{"compound": "HfAlC2", "space_group": "P4/mmm", "system": "(110) surface, 11.3 Å film", "method": "HSE06", "electronic density of states near the Fermi level (within about 0.2 eV) [states/eV per atom]": 0.490}